First-principles data

compound  case  functional  remark  result
amorphous mixed oxide of indium, gallium and zinc in the atomic proportions 3:1:1  O atom (bonded to 4 In; 2.85 Å from the defect) at interstitial H (charge +1; as a hydroxyl; nearest metals Zn at 2.4 Å, Zn at 2.4 Å, In at 2.6 Å, Zn at 2.8 Å and Zn at 2.9 Å)  LAK on r²SCAN geometries  such values missed their lab check; a learned potential made the glass  ¹⁷O quadrupole coupling constant (C_Q) 2.46 MHz
a-InGaZnO4 cooled at a rate of 3 × 10¹² K/s  O atom (bonded to 1 In and 2 Ga at 1.80 to 2.25 Å), defect-free, melt-quenched sample 2  HSE06 on r²SCAN geometries  such values missed their lab check; a learned potential made the glass; the sign means little, as η is near 1  ¹⁷O quadrupole coupling constant (C_Q) 5.60 MHz
amorphous oxide of In and Zn in the atomic ratio 1:3  O atom (bonded to 1 In and 3 Zn at 2.02 to 2.17 Å) (the higher in coupling of 2 such), defect-free, melt-quenched sample 4  r²SCAN with semicore states  such values missed their lab check; a learned potential made the glass  ¹⁷O quadrupole coupling constant (C_Q) 3.29 MHz
amorphous Ga-Zn oxide (Ga:Zn = 1:5)  O atom (bonded to 4 Zn; 3.46 Å from the defect) at an O vacancy holding two H (charge +2; as one H on metal and a hydroxyl; the missing O was bonded to 4 Zn; nearest metals Zn at 2.1 Å, Zn at 2.2 Å, Zn at 2.3 Å, Zn at 2.8 Å and Zn at 3.7 Å)  HSE06 on r²SCAN geometries  such values missed their lab check; a learned potential made the glass  ¹⁷O quadrupole coupling constant (C_Q) 1.87 MHz
amorphous In-Ga-Zn oxide (In:Ga:Zn = 1:2:1)  O atom (bonded to 3 Ga at 1.85 to 1.90 Å) (the higher in coupling of 2 such), defect-free, quenched sample 4  LAK on r²SCAN geometries  such values missed their lab check; a learned potential made the glass  ¹⁷O quadrupole coupling constant (C_Q) 5.79 MHz
amorphous mixed oxide of indium, gallium and zinc in the atomic proportions 1:3:2  O atom (bonded to 1 Ga and 2 Zn; 3.67 Å from the defect) at an O vacancy (charge +2; the missing O was bonded to 1 Ga and 2 Zn; nearest metals Zn at 2.4 Å, Zn at 2.6 Å, Ga at 2.8 Å, Ga at 3.4 Å and Ga at 3.4 Å)  r²SCAN  such values missed their lab check; a learned potential made the glass  ¹⁷O quadrupole coupling constant (C_Q) 3.14 MHz; electric-field-gradient (EFG) asymmetry η 0.48
amorphous mixed oxide of indium, gallium and zinc in the atomic proportions 3:2:1  O atom (bonded to 2 In, 1 Ga and 1 Zn; 2.73 Å from the defect) at an O vacancy holding one H (charge +1; as H on metal; the missing O was bonded to 2 In and 2 Ga; nearest metals In at 2.0 Å, Ga at 2.3 Å, In at 2.3 Å, Ga at 2.4 Å and In at 2.9 Å)  HSE06 on r²SCAN geometries  such values missed their lab check; a learned potential made the glass  ¹⁷O quadrupole coupling constant (C_Q) -4.34 MHz
amorphous mixed oxide of indium, gallium and zinc in the atomic proportions 5:1:3  O atom (bonded to 2 In and 2 Zn; 3.01 Å from the defect) at interstitial H (charge -1; as a hydroxyl; nearest metals Zn at 2.4 Å, Ga at 2.5 Å, In at 2.6 Å, In at 2.7 Å and In at 2.8 Å)  r²SCAN  such values missed their lab check; a learned potential made the glass; metals trap two of the electrons, and in HSE06 such forms are almost never as stable as charge +1  ¹⁷O quadrupole coupling constant (C_Q) 1.62 MHz; electric-field-gradient (EFG) asymmetry η 0.70
amorphous mixed oxide of indium, gallium and zinc in the atomic proportions 1:4:1  O atom (of a hydroxyl; neighbours Ga at 1.97 Å (which has 5 O), Ga at 2.03 Å (5 O); H at 0.976 Å; 0.98 Å from the defect) at interstitial H (charge +1; as a hydroxyl; nearest metals Ga at 2.5 Å, Ga at 2.5 Å, Ga at 2.7 Å, Ga at 2.7 Å and Ga at 2.8 Å)  HSE06 on r²SCAN geometries  such values missed their lab check; a learned potential made the glass  ¹⁷O quadrupole coupling constant (C_Q) -5.98 MHz; electric-field-gradient (EFG) asymmetry η 0.51
amorphous In-Zn oxide (In:Zn = 1:5)  O atom (bonded to 4 Zn; 2.38 Å from the defect) at interstitial H (charge +1; as a hydroxyl; nearest metals Zn at 2.3 Å, Zn at 2.4 Å, Zn at 2.4 Å, Zn at 2.5 Å and Zn at 2.9 Å)  HSE06 on r²SCAN geometries  such values missed their lab check; a learned potential made the glass; includes a lasting rearrangement of the glass; the sign means little, as η is near 1  ¹⁷O quadrupole coupling constant (C_Q) -2.01 MHz
amorphous mixed oxide of indium, gallium and zinc in the atomic proportions 2:1:1  O atom (bonded to 2 In and 1 Ga; 4.00 Å from the defect) at interstitial H (charge -1; as H on metal; nearest metals In at 1.9 Å, In at 1.9 Å, In at 2.9 Å, Zn at 3.3 Å and Ga at 3.4 Å)  r²SCAN  such values missed their lab check; a learned potential made the glass; usually not the lowest form at this charge  ¹⁷O quadrupole coupling constant (C_Q) 5.07 MHz; electric-field-gradient (EFG) asymmetry η 0.47
amorphous oxide of In and Ga in the atomic ratio 1:5  O atom (bonded to 3 Ga; 3.33 Å from the defect) at an O vacancy holding two H (charge 0; as two H on metals; the missing O was bonded to 1 In and 3 Ga; nearest metals Ga at 2.1 Å, Ga at 2.1 Å, In at 2.3 Å, Ga at 2.8 Å and In at 3.5 Å)  HSE06 on r²SCAN geometries  such values missed their lab check; a learned potential made the glass  ¹⁷O quadrupole coupling constant (C_Q) 5.79 MHz
amorphous mixed oxide of indium, gallium and zinc in the atomic proportions 3:1:2  O atom (bonded to 2 In and 2 Zn at 1.96 to 2.14 Å), defect-free, melt-quenched sample 5  HSE06 on r²SCAN geometries  such values missed their lab check; a learned potential made the glass  ¹⁷O quadrupole coupling constant (C_Q) -2.47 MHz
amorphous oxide of Ga and Zn in the atomic ratio 2:1  O atom (bonded to 4 Ga; to 2 Ga without the defect; 3.82 Å from the defect) at an O vacancy holding two H (charge 0; as two H on metals; the missing O was bonded to 3 Ga; nearest metals Ga at 1.6 Å, Ga at 2.2 Å, Ga at 3.1 Å, Zn at 3.2 Å and Ga at 3.3 Å)  r²SCAN  such values missed their lab check; a learned potential made the glass  ¹⁷O quadrupole coupling constant (C_Q) 3.48 MHz; electric-field-gradient (EFG) asymmetry η 0.67
amorphous-phase Ga2O3  O atom (bonded to 3 Ga; 3.72 Å from the defect) at an O vacancy (charge 0; the missing O was bonded to 3 Ga; nearest metals Ga at 1.2 Å, Ga at 1.9 Å, Ga at 2.5 Å, Ga at 3.3 Å and Ga at 3.4 Å)  HSE06 on r²SCAN geometries  such values missed their lab check; a learned potential made the glass; includes a lasting rearrangement of the glass  ¹⁷O quadrupole coupling constant (C_Q) 3.40 MHz
amorphous-phase In2O3  O atom (bonded to 3 In at 2.07 to 2.17 Å), defect-free, melt-quenched sample 1  LAK on r²SCAN geometries  such values missed their lab check; a learned potential made the glass  ¹⁷O quadrupole coupling constant (C_Q) 5.55 MHz
amorphous mixed oxide of indium, gallium and zinc in the atomic proportions 4:1:1  O atom (bonded to 2 In and 1 Ga; 2.40 Å from the defect) at an O vacancy holding two H (charge +2; as one H on metal and a hydroxyl; the missing O was bonded to 2 In, 1 Ga and 1 Zn; nearest metals In at 1.6 Å, Ga at 2.4 Å, In at 2.5 Å, Zn at 2.8 Å and In at 3.7 Å)  HSE06 on r²SCAN geometries  such values missed their lab check; a learned potential made the glass  ¹⁷O quadrupole coupling constant (C_Q) 6.39 MHz
amorphous mixed oxide of indium, gallium and zinc in the atomic proportions 2:2:1  O atom (bonded to 2 In and 1 Ga; 2.90 Å from the defect) at interstitial H (charge -1; as H on metal; nearest metals Ga at 1.5 Å, Ga at 2.5 Å, In at 2.6 Å, In at 3.0 Å and In at 3.1 Å)  LAK on r²SCAN geometries  such values missed their lab check; a learned potential made the glass; usually not the lowest form at this charge; includes a lasting rearrangement of the glass  ¹⁷O quadrupole coupling constant (C_Q) 4.70 MHz
amorphous oxide of In and Ga in the atomic ratio 1:1  O atom (bonded to 2 In; 3.77 Å from the defect) at an O vacancy holding one H (charge -1; as H on metal; the missing O was bonded to 3 In; nearest metals In at 1.6 Å, In at 2.1 Å, Ga at 3.1 Å, In at 3.5 Å and In at 3.6 Å)  HSE06 on r²SCAN geometries  such values missed their lab check; a learned potential made the glass; it may ionize in a larger cell; metals trap two of the electrons, and in HSE06 such forms are almost never as stable as charge +1  ¹⁷O quadrupole coupling constant (C_Q) 5.91 MHz
amorphous oxide of Ga and Zn in the atomic ratio 5:1  O atom (bonded to 3 Ga at 1.84 to 1.89 Å), defect-free, melt-quenched sample 1  LAK on r²SCAN geometries  such values missed their lab check; a learned potential made the glass  ¹⁷O quadrupole coupling constant (C_Q) 4.83 MHz
amorphous In-Zn oxide (In:Zn = 1:2)  O atom (bonded to 2 In and 1 Zn at 1.90 to 2.14 Å), defect-free, quenched sample 2  LAK on r²SCAN geometries  such values missed their lab check; a learned potential made the glass  ¹⁷O quadrupole coupling constant (C_Q) 3.71 MHz
amorphous oxide of In and Ga in the atomic ratio 1:2  O atom (bonded to 1 In and 2 Ga at 1.83 to 2.15 Å), defect-free, melt-quenched sample 2  LAK on r²SCAN geometries  such values missed their lab check; a learned potential made the glass  ¹⁷O quadrupole coupling constant (C_Q) 5.89 MHz
amorphous oxide of In and Zn in the atomic ratio 5:1  O atom (bonded to 3 In and 1 Zn; 3.10 Å from the defect) at interstitial H (charge -1; as H on metal; nearest metals Zn at 1.6 Å, In at 1.9 Å, In at 2.9 Å, Zn at 3.1 Å and In at 3.5 Å)  r²SCAN  such values missed their lab check; a learned potential made the glass; usually not the lowest form at this charge  ¹⁷O quadrupole coupling constant (C_Q) 1.31 MHz; electric-field-gradient (EFG) asymmetry η 0.82
amorphous mixed oxide of indium, gallium and zinc in the atomic proportions 2:1:2  O atom (bonded to 1 In, 1 Ga and 2 Zn at 1.87 to 2.21 Å), defect-free, melt-quenched sample 2  LAK on r²SCAN geometries  such values missed their lab check; a learned potential made the glass  ¹⁷O quadrupole coupling constant (C_Q) 2.56 MHz
amorphous mixed oxide of indium, gallium and zinc in the atomic proportions 1:1:2  O atom (bonded to 2 In and 2 Zn; 3.05 Å from the defect) at an O vacancy (charge 0; the missing O was bonded to 1 Ga and 3 Zn; nearest metals Ga at 1.4 Å, Zn at 1.7 Å, Zn at 2.0 Å, Zn at 2.2 Å and In at 2.9 Å)  LAK on r²SCAN geometries  such values missed their lab check; a learned potential made the glass  ¹⁷O quadrupole coupling constant (C_Q) 1.87 MHz
amorphous mixed oxide of indium, gallium and zinc in the atomic proportions 10:1:1  O atom (bonded to 4 In; 3.04 Å from the defect) at an O vacancy holding one H (charge -1; as H on metal; the missing O was bonded to 3 In; nearest metals In at 2.1 Å, In at 2.1 Å, In at 3.1 Å, In at 3.6 Å and Ga at 3.7 Å)  LAK on r²SCAN geometries  such values missed their lab check; a learned potential made the glass; it may ionize in a larger cell; metals trap two of the electrons, and in HSE06 such forms are almost never as stable as charge +1; includes a lasting rearrangement of the glass  ¹⁷O quadrupole coupling constant (C_Q) 1.65 MHz
amorphous mixed oxide of indium, gallium and zinc in the atomic proportions 4:2:3  O atom (bonded to 3 In and 1 Ga; 2.89 Å from the defect) at an O vacancy (charge 0; the missing O was bonded to 2 In, 1 Ga and 1 Zn; nearest metals In at 1.7 Å, Zn at 1.9 Å, In at 2.5 Å, Ga at 2.6 Å and Zn at 3.5 Å)  r²SCAN  such values missed their lab check; a learned potential made the glass; it may ionize in a larger cell; the sign means little, as η is near 1  ¹⁷O quadrupole coupling constant (C_Q) 3.07 MHz; electric-field-gradient (EFG) asymmetry η 0.90
amorphous oxide of Ga and Zn in the atomic ratio 1:1  O atom (bonded to 2 Ga and 1 Zn; 3.21 Å from the defect) at an O vacancy (charge 0; the missing O was bonded to 3 Ga; nearest metals Ga at 1.5 Å, Ga at 1.7 Å, Ga at 2.7 Å, Zn at 3.1 Å and Zn at 3.2 Å)  r²SCAN  such values missed their lab check; a learned potential made the glass  ¹⁷O quadrupole coupling constant (C_Q) 4.83 MHz; electric-field-gradient (EFG) asymmetry η 0.59
amorphous oxide of In and Ga in the atomic ratio 2:1  O atom (bonded to 4 In; 3.14 Å from the defect) at an O vacancy (charge 0; the missing O was bonded to 2 In and 1 Ga; nearest metals In at 1.7 Å, In at 1.7 Å, Ga at 2.6 Å, Ga at 3.1 Å and Ga at 3.3 Å)  LAK on r²SCAN geometries  such values missed their lab check; a learned potential made the glass; it may ionize in a larger cell  ¹⁷O quadrupole coupling constant (C_Q) 2.38 MHz
amorphous mixed oxide of indium, gallium and zinc in the atomic proportions 1:3:6  O atom (bonded to 2 In, 1 Ga and 1 Zn at 1.87 to 2.19 Å), defect-free, melt-quenched sample 3  LAK on r²SCAN geometries  such values missed their lab check; a learned potential made the glass  ¹⁷O quadrupole coupling constant (C_Q) -3.94 MHz
amorphous oxide of Ga and Zn in the atomic ratio 1:2  O atom (bonded to 4 Zn; 3.74 Å from the defect) at an O vacancy holding one H (charge +1; as H on metal; the missing O was bonded to 2 Ga and 1 Zn; nearest metals Ga at 1.7 Å, Zn at 2.9 Å, Ga at 3.0 Å, Zn at 3.4 Å and Zn at 3.4 Å)  HSE06 on r²SCAN geometries  such values missed their lab check; a learned potential made the glass  ¹⁷O quadrupole coupling constant (C_Q) 4.61 MHz